[rVV10] cubic xenon in No. 229: volume = 55.7 Å³ per atom
[PBEsol] Ba2LaCoO6 in Fm-3m: volume = 14.3 Å³ per atom